{"compound": "bare Cu(111)", "system": "reaction AlMe2(OiPr) → AlMe(OiPr)* + Me* (AlMe2(OiPr) = isopropoxodimethylaluminium) at a full inhibitor layer of acetylacetone (enol) (bound by Hacac → C5H7O2* + ½ H2; 2.7 per nm²), 1.48 nm² cell", "method": "rev-vdW-DF2//r2SCAN+rVV10", "remark": "not checked against measurements; the inhibitors move aside, over an unknown barrier", "reaction energy with the products still adsorbed, referenced to the separated reactants [eV]": -1.09}